Q: What does rev-vdW-DF2 give for Al3NiTe4Br4 (space group P1, #1) (remark: doubtful: the cell and its end members may not have kept one structure)?
A: The excess enthalpy over a mechanical mixture of C2/m NiTeBr and C2/m AlTeBr is 57.05 meV per atom.